Simulation summary

Q: What does DD-r2SCANH give for zinc oxide (-2.4% biaxial strain in the (10-10) plane)?
A: The calculated smallest direct gap is 3.355 eV.
Measurements on unstrained ZnO (P63mc) find a band gap of 3.4 eV (298 K).